{"formula": "Mg4Mo2O9", "sg": "C2/c", "case": "(112) surface", "xc": "r2SCAN+U", "adsorption energy for H2O bound to a cationic metal or metalloid centre [eV]": -1.22, "adsorption energy for CO bound to a cationic metal or metalloid centre [eV]": -0.43, "adsorption energy difference (CO minus H2O) at a metal or metalloid cation site [eV]": 0.79}
{"formula": "HgZn31O16Se16", "sg": "C2", "case": "(30-1) surface", "xc": "r2SCAN", "specific surface energy [J/m²]": 0.61}